Formula, Space group, Case, Theory, Result
triclinic CuV2O6, P-1, -, r²SCAN+U with independent particles and r²SCAN+U's gap, spread in the absorption edge across light polarizations 0.03 eV; high-frequency dielectric constant ε_∞ in the independent-particle approximation 6.04; absorption coefficient at 589 nm 0.53 per μm; theoretical maximum solar cell efficiency for a film 50 nm thick 7.7 %
Ba2In2O5, Ima2, "gap: G0W0, wavelength: 589, thickness: 500", r²SCAN with independent particles and G0W0's gap, spread in the absorption edge across light polarizations 0.16 eV; absorption coefficient at 589 nm 0.00 per μm; theoretical maximum solar cell efficiency for a film 500 nm thick 1.4 %; high-frequency dielectric constant ε_∞ in the independent-particle approximation 3.81
tetragonal Rb3Nb(O2)4, I-42m, "gap: HSE06, wavelength: 589, thickness: 500", r²SCAN with independent particles and HSE06's gap, spread in the absorption edge across light polarizations 0.13 eV; absorption coefficient at 589 nm 0.00 per μm; theoretical maximum solar cell efficiency for a film 500 nm thick 0.0 %; high-frequency dielectric constant ε_∞ in the independent-particle approximation 2.86; ν_d 48.0
cubic antiperovskite Ca3BiN, -, "gap: own, wavelength: 589, thickness: 500", r²SCAN with independent particles and r²SCANh's gap, spread in the absorption edge across light polarizations 0.00 eV; absorption coefficient at 589 nm 7.48 per μm; theoretical maximum solar cell efficiency for a film 500 nm thick 32.3 %; high-frequency dielectric constant ε_∞ in the independent-particle approximation 8.70